formula & space group & system & theory & remark & result \\
\hline
pristine (100) face of TiN & - & ordered monolayer of the sulfonic acid C8H18O3S (R-SO3H → RSO3* + ½ H2, R = octyl), packing density 4.48 molecules/nm², 2 per supercell & optB88-vdW on rev-vdW-DF2 geometries & not checked against measurements; noisy by about 0.05 eV & Φ$_{bare}$ 3.18 eV \\
monoclinic hafnium oxide & - & tungsten incorporated on the hafnium sublattice & HSE & a charge may not be stable; a further charge may be stable & lowest stable defect charge state -4 e \\
formation of IrH$_2$(NH$_2$)(PF$_3$)$_3$ from IrH(PF$_3$)$_3$ and NH$_3$ by gas-phase oxidative addition & - & - & transition-state theory with Eckart tunneling on r²SCAN-D4//ωB97X-D3(BJ) & the same calculation in ωB97M-V missed its lab check on rates; in ωB97M-V at 300 °C it's limited by the product's own Gibbs energy, so only an upper bound; a species has a lower, rearranged form; needs a change of spin, so may be far slower; may be far slower at low pressure; strong spin-orbit coupling is left out; the path may end in a higher isomer of the product; a species is a high-lying triplet, not what would really form & log10 k$_{HPL}$ (singlet pathway, T = 100 °C, k in cm³/molecule/s) -41.2; log10 k$_{HPL}$ (singlet pathway, T = 200 °C, k in cm³/molecule/s) -35.2; log10 k$_{HPL}$ (singlet pathway, T = 300 °C, k in cm³/molecule/s) -31.2; log10 k$_{HPL}$ (singlet pathway, T = 400 °C, k in cm³/molecule/s) -28.4 \\
cobalt disilicide & Fm-3m & Sn on Si's site near Si on Co's site & GGA-PBEsol & not checked against measurements & formation energy relative to that of Sn on Co's site -0.39 eV \\
α-Al2O3 & R-3c & Ca on Al's site next to Mg on Al's site, charge -1, spin 1/2, about C1 symmetry, nucleus: O with 2 Al at 1.85 to 1.92 Å, 1 Mg at 1.99 Å and 1 Ca at 2.12 Å, with the most spin & r²SCAN on HSE06 geometries & - & electric quadrupole interaction constant eQV_zz/h of O-17 -7.63 MHz; local spin population from Voronoi analysis 0.468 electrons \\
molybdenum disilicide & - & step edge parallel to [1-10] between (110) terraces, C11b structure, unreconstructed single-layer step from the (3 3 -2) vicinal with 11.7 Å terraces, PBEsol lowest-energy edge termination at midway chemical potentials, least-coordinated atom Si (5 neighbours), 1 extra Si per period relative to the crystal and its terraces & LDA on rescaled PBEsol geometries & the same calculation in r2SCAN+rVV10 missed its lab check & step-edge formation energy per repeat (Δμ at the centre of the window between the elemental limits) 156 meV; step line energy at the midpoint of the chemical potential range bounded by the pure elements 34.7 meV/Å; step formation energy per period in the Mo-rich limit (μ_Mo of pure Mo) 592 meV; step formation energy per period in the Si-rich limit (μ_Si of pure Si) -280 meV \\
Si(111) with an overlayer of SiO$_2$ & - & O atom (bonded to 2 Si at 1.62 to 1.66 Å with an angle of 135°; 3.5 Å from the defect's centre; 0.5 Å into the amorphous SiO2 from the interface) at a Si dangling bond (backed by three Si, a centre of the Pb family) (charge -1; 0.7 Å into the Si from the interface) in a stack & HSE & one small model of the interface & IAO atomic charge of oxygen in the electronic ground state -0.90 e \\
B(NH$_2$)$_2$–NHB(NH$_2$)$_2$ cluster model of boron nitride with its B–N bond cleaved by acid hydrolysis with H$_3$O⁺ in aqueous solution & - & 3 extra explicit H2O, [etchant] = 1 M, associative pathway & ωB97M-V/C-PCM//B3LYP-D4 & this method missed its lab check & ΔG(separated reactants → adduct IM3) at 25 °C -70.7 kJ/mol; G$_{rel}$ of the 4th intermediate (adduct, 25 °C, separated reactants as reference) -15.3 kJ/mol; free energy of intermediate 5 (adduct) at 25 °C with respect to the separated reactants -45.1 kJ/mol; free-energy change at 25 °C on going from the separated reactants to the sixth transition state (cleavage of the B-N bond) -15.6 kJ/mol; free energy of the product complex with respect to the isolated reactants at 25 °C -46.8 kJ/mol \\
bare Si(111), with adatoms and rest atoms (2×2) & - & surface Si atom (bonded to 2 Si, and to O of the adsorbate; 0.3 Å above the adsorbate-free surface's top heavy atom) beside reacted MoO2Cl2 (split into ClMoO2 (on Si) and Cl (on Si)), coverage 0.65 per nm² & PBEsol ΔSCF on r²SCAN+rVV10 geometries & its lab check passed, but had no case like this; the real surface's full reconstruction is left out; other products may be lower; less sure, as electrons probably drifted into a level that the hole pulls down & Si 2p3/2 binding energy (referenced to the vacuum level of the adsorbate-free surface, calibrated to one measured line) 104.93 eV; Si 2p3/2 BE shift from the substrate signal 0.70 eV \\
a-InGaZnO (In:Ga:Zn = 2:3:1) & - & Ga atom (bonded to 5 O; 3.21 Å from the defect) at an O vacancy holding one H (charge +1; as H on metal; the missing O was bonded to 1 In and 2 Ga; nearest metals Ga at 1.8 Å, In at 1.9 Å, Ga at 2.8 Å, Ga at 3.3 Å and Ga at 3.4 Å) & r²SCAN & such values missed their lab check; a learned potential made the glass; the sign means little, as η is near 1 & ⁷¹Ga quadrupole coupling C_Q (eQV_zz/h) 8.7 MHz; η$_Q$ 0.93 \\
wurtzite gallium nitride & - & magnesium–boron complex (Mg$_{\mathrm{Ga}}$–B$_{\mathrm{Ga}}$), lowest-energy structure taken separately for each charge & DD-r²SCAN & not checked against measurements & defect relaxation volume for q = 0 -3.4 Å^3; strain derivative of the formation energy in charge state 0 under tensile biaxial strain in the (001) plane -2 meV/%; dE_f/dε for uniaxial stress ∥ [100] (ε > 0 in tension, q = 0, min. over orientations) -26 meV/%; strain derivative of the defect formation energy for uniaxial stress along [100] (tensile strain positive), charge state 0, maximum over defect orientations 38 meV/% \\
oxidation of the Si-Ge bond of Si(GeH$_3$)$_3$-GeH$_3$, a molecular model of SiGe, by CH₃C(O)OOH with HF in aqueous solution & - & +3 explicit H2O, [preassociated etchant] = 1 M, one-step oxidation & PBE0-D3(BJ)/SMD//B3LYP-D4 & this method missed its lab check; ωB97M-V's barriers for Ge and SiGe are far above those from measured etch rates & Gibbs free energy of activation ΔG‡ at 25 °C for the greatest climb from the reactants or any previously reached minimum 117.1 kJ/mol; log10(k$_{Eyring}$/s⁻¹) per bond at 25 °C with 1 mol/L pre-associated etchant -7.7 \\
near-interface Si dangling bond (two C and one O back-bonds) at SiO$_2$/3C-SiC(001) & - & 0.8 Å into the 3C-SiC from interface 1, total charge 0, reaction: Si• + HF → Si-F + H & r²SCAN+rVV10 + transition-state theory with a kT/h prefactor & one path at one site in one model; the released atom ends up bonded, not free; not checked against measurements & lg(k$_f$/s⁻¹), ZPE-corrected, at 125 °C -4.9; lg(k$_f$/s⁻¹), ZPE-corrected, at 400 °C 2.6 \\
C & Fd-3m & B on C's site next to Mg on C's site, charge 0, spin 1/2, about Cs symmetry, nucleus: Mg with 11 C at 1.87 to 2.59 Å and 1 B at 1.88 Å, part of the defect, 1.92 Å from the atom with the most spin & HSE & - & e²qQ/h for ²⁵Mg -27.4 MHz; quadrupolar asymmetry parameter η$_Q$ 0.21; local spin population from Voronoi analysis 0.058 electrons; s contribution to the site's PAW-sphere spin magnetisation -0.007 electrons; integrated p spin density inside the atomic PAW sphere 0.032 electrons; integrated d spin density inside the atomic PAW sphere 0.020 electrons \\
tantalum nitride & P-62m & Ru$_{\mathrm{i}}$ migration & PBEsol on r²SCAN geometries & not checked against measurements; may not be converged with the cell's size & dissolution energy of Ru at the rate-limiting saddle point (reference: bulk ruthenium) 9.98 eV \\
a Si vacancy near the interface of Si4O5N2 on Si(001) & - & 3.3 Å into the Si from interface 2, at a site bonded to 4 Si & TASK & one site in one model; one charge is only metastable; includes a wider rearrangement of the stack; the carrier is trapped on other atoms nearby; its rebonding leaves an atom further out short of a bond; not converged with the cell's size; a broken-symmetry spin state; the same calculation in HSE06 missed its lab check & 0/-1 CTL with respect to the VBM of Si 1.01 eV \\
solid Cd(C6H10NS2)2(py) (C6H10NS2 has SMILES S=C([S-])N1CCCCC1) & - & molecular solid crystallizing in P21/c, primitive cell containing 4 formula units & rev-vdW-DF2 & - & average Cd–S bond length 2.638 angstrom; average Cd–N bond length 2.345 angstrom; shortest C···H contact between neighbouring molecules 2.62 angstrom; shortest intermolecular d(H···H) 2.08 angstrom; shortest S···H contact between neighbouring molecules 2.78 angstrom; shortest Cd···S contact between neighbouring molecules 4.00 angstrom \\
water attack on cluster-modeled SiGe (Si(GeH$_3$)(OH)$_2$-GeH$_3$) with Si-Ge bond rupture in aqueous solution & - & in neat water with 6 additional explicit waters, associative route & ωB97M-V/SMD//B3LYP-D4 & this method missed its lab check; in ωB97M-V/SMD it lies below a neighboring minimum, so is no barrier from that side & ΔG‡ for H transfer via TS3 measured from the separated reactants at 25 °C 36.6 kJ/mol \\
SiHCl$_3$* → SiHCl$_2$* + Cl* on the Si-terminated Mo$_3$Si(110) surface with 3.0 CO/nm² preadsorbed & - & surface cell area 1.35 nm² & harmonic transition-state theory on r²SCAN+rVV10//rev-vdW-DF2 & the same calculation in rev-vdW-DF2 missed its lab check on clean surfaces' barriers; any barrier to entering the layer is left out; DFT didn't follow the whole path & log10 of the reactive sticking probability at 300 °C, assuming no blocking by the layer -0.4 \\
zinc-blende GaAs & F-43m & O on As's site next to interstitial H, net spin 0 μB at charge +2 and 1 μB at charge +1 & DD-r²SCAN + one-dimensional multiphonon theory with HSE06 coupling & one charge is never the lowest (negative U); one vibration describes it poorly; such values missed their lab check badly, and real capture can be far faster & σ$_p$ (direct multiphonon, 300 K, q = +1) 1.4e-15 cm² \\
CH$_2$CO/Rh(100) & - & - & detailed balance with unit sticking on optB88-vdW//rev-vdW-DF2 & the same calculation in rev-vdW-DF2 missed its lab check on binding energies & log10 k$_{des}$(200 °C) in s⁻¹ -4.6; log10 k$_{des}$(300 °C) in s⁻¹ -0.6; log10 k$_{des}$(400 °C) in s⁻¹ 2.1 \\
low quartz (silica) & - & gallium–arsenic complex (Ga$_{\mathrm{Si}}$–As$_{\mathrm{Si}}$), charge +1, spin 1/2, about C1 symmetry, nucleus: Si with 4 O at 1.60 to 1.63 Å, 3.85 Å from the atom with the most spin & HSE & HSE06, which gave the structure, may spread the hole too far; the isotropic part lacks core polarization & smallest-magnitude principal value of the ²⁹Si hyperfine tensor 1.95 MHz; middle principal silicon-29 HFC value by magnitude 3.16 MHz; largest-magnitude principal component of A(²⁹Si) 3.23 MHz \\
thermal-mode ALD Ru on Ru(10-11) (precursor: Ru(Me-amd)2(CO)$_2$, co-reactant: O$_2$) & - & doses: 10 Pa for 2 s then 100 Pa for 10 s, with 5 s purges, Me-amd: N,N'-dimethylacetamidinate & a mean-field microkinetic model on rev-vdW-DF2 (worse than guessing on published processes) & this model missed its lab check; the precursor already loosens a ligand as it lands; the model has no sink for the precursor's carbon, so any that stays limits growth; saturation is unsure, as dense layers rebuild the surface; no growth of Ru, with solid RuO2 favoured; that may be false, as this functional puts deposition too far uphill & net number of Ru atoms deposited per unit area per cycle at 100 °C 0.00 atoms/nm²; net number of Ru atoms deposited per unit area per cycle at 200 °C 0.00 atoms/nm² \\
an intermediate of the gas-phase ligand exchange Rh(acac)(cod) + Al(CH3)2Cl → Rh(cod)Cl + Al(acac)(CH3)2 & - & singlet, with both the old and the new bonds; acac: acetylacetonate, cod: 1,5-cyclooctadiene & r²SCAN-D4//ωB97X-D3(BJ) & not checked against measurements & enthalpy at 298 K with respect to the infinitely separated reactants -98.9 kJ/mol \\
La$_2$O$_3$(0001) (hexagonal, hydroxylated, 10.0 OH/nm²) & - & C atom (in C4H10AlO; bonded to 3 H and C; one of 2 alike) of the adsorbed product of the step O-H* + AlMe2(OiPr) → O-AlMe(OiPr)* + CH4, coverage = 0.83/nm2 & PBEsol ΔSCF on r²SCAN+rVV10 geometries & not checked against measurements; one of several forms of this termination; the surface is metastable, as it has a lower form; the product may have lower forms; a little less sure, as it converged slowly & C 1s core-level shift with respect to C bound to 3 H and one C in gas-phase dimethylaluminum isopropoxide (DMAI) -1.37 eV \\
hydroxylated (-111) face of monoclinic-phase ZrO$_2$ bearing 4.5 bridging OH groups per square nanometer & - & surface Zr atom (bonded to 7 O, and to O of the adsorbate; 1.2 Å below the adsorbate-free surface's top heavy atom) beside intact adsorbed RuCpEt(CO)2, coverage = 0.75/nm2 & PBEsol ΔSCF on r²SCAN+rVV10 geometries & its lab check passed, but had no case like this; less sure for a transition metal in a compound & Zr 3d5/2 BE shift from the substrate signal 0.47 eV \\
IGZO & P2/m & vacancy–nitrogen complex (v$_{\mathrm{Zn}}$–N$_{\mathrm{O}}$), ordered cation arrangement, at the O site with 2 Ga and 2 Zn nearest neighbours, mean distance 1.99 Å, net magnetization 1 μB in charge state +2 and 2 μB in charge state +1, metastable structure in charge state +2 & HISS & the same atoms are lower as another defect; such barriers missed their lab check, and real ones can be far lower & electron capture barrier from Marcus theory (initial charge state +2) 0.01 eV; classical activation energy for hole capture at charge +1, from the CC diagram 0.00 eV; activation barrier for capture of a hole at charge +1, Marcus model 0.01 eV \\
NiCp(NO) adsorbed on Ni/Si-terminated NiSi(111) precovered with 7.8 Ni per nm² & - & surface cell area 1.16 nm² & rev-vdW-DF2 & this method missed its lab check on clean surfaces; it binds differently on the clean surface & shift in adsorption energy vs. the clean surface (positive if weaker) -0.50 eV \\
adsorbate-free Ni(111) & - & N atom (in H3N2; bonded to 2 H and N, and to Ni of the surface) of the adsorbed product of the step N2H4 → NHNH2* + H* (N2H4 dissociates at a bond to H), coverage = 1.20/nm2 & RPBE ΔSCF on r²SCAN+rVV10 geometries & not checked against measurements; the product may have lower forms & E$_B$(N 1s) + Φ(adsorbate-free surface) − E$_B$(N 1s, N bonded to 2 H and N in N$_2$H$_4$ gas) -0.70 eV \\
CH$_3$C(CH)(CH$_3$)NH$_2$* → CH$_3$C(C)(CH$_3$)NH$_2$* + H* on W(110) & - & - & harmonic transition-state theory on RPBE//rev-vdW-DF2 & - & log10 of the forward rate coefficient in s⁻¹ at 200 °C 11.2; log10 of the forward rate coefficient in s⁻¹ at 300 °C 11.6; log10 of the forward rate coefficient in s⁻¹ at 400 °C 11.9; log10 of the reverse rate constant in s⁻¹ at 300 °C, per site at unit coverages 4.2 \\
N on O's site near the interface of amorphous HfO2 on amorphous In2O3 & - & 2.3 Å into the amorphous In2O3 from interface 1 & HISS & one site in one model; a metastable level in HSE06; includes a wider rearrangement of the stack; an unsure charge correction; its depth differs with its charge; the same calculation in HSE06 missed its lab check & (+7/+6) charge transition level above the VBM of amorphous In$_2$O$_3$ 1.72 eV \\
Hf$_2$Si$_2$O$_5$N$_2$ in the amorphous state & - & reaction Hf-O + H2 → Hf-H + H-O of one molecule with one Hf-O bond, at one 1.96 Å bond picked for a low transition state, with the attacked Hf bonded to 4 O and 2 N, and the leaving O to 1 Si and 1 Hf at an angle of 131° to the bond & r²SCAN+rVV10 & this method missed its lab check on reaction energies; a learned potential made the glass; other bonds change too; the search is unsure in glasses with a metal; the attacked bond doesn't fully break & reaction Gibbs energy at 25 °C and 1 bar partial pressure of each gas 1.33 eV; reaction Gibbs energy at 400 °C and 1 bar partial pressure of each gas 1.83 eV; reaction Gibbs energy at 900 °C and 1 bar partial pressure of each gas 2.51 eV \\